Simulation summary

rocksalt ScN(001), 4.5 Å thick by optB88-vdW => ionization energy 3.3 eV
NiAl, slab cut parallel to the (110) plane, ~12 Å thick, outermost Al replaced by Fe by DFT (PBEsol) => total magnetic moment per atom 0.6 Bohr magnetons per atom